Compound, Case, Method, Remark, "C–As bond length at the defect (64-site supercell, single k-point) [Å]"
cubic GaAs, "C in an interstitial position, charge 0, Cs but nearly C2v symmetry", PBEsol at r2SCAN's lattice, the ground state's spin is unsure, 1.842